First-principles data

Crystal & Symmetry & Theory & Remark & ω_max(Γ) [cm⁻¹] \\
\hline
Pb2TiMnLa & I-4m2 & DFT (LDA) & not the ground state; doubtful; without LO-TO splitting & 246 \\
CdLi2STe & P3m1 & PET-OMat-S (machine-learned potential) & without LO-TO splitting & 298 \\
PtRh4Ti5 & P4/mmm & DFT-PBEsol & without LO-TO splitting & 289 \\
KNCO & R3m & DFT-PBEsol & without LO-TO splitting & 2203 \\
Ru5Mo3 & P4/mmm & HSEsol & without LO-TO splitting & 306 \\
Ni2CoFe & I4/mmm & DFT-PBEsol & without LO-TO splitting & 289 \\
Be4Hg2SeTe5 & P3m1 & DFT-r2SCAN & without LO-TO splitting & 530 \\
ordered Pd2Ge0.5Si0.5 & P4/mmm & PET-OMat-S (machine-learned potential) & without LO-TO splitting & 338 \\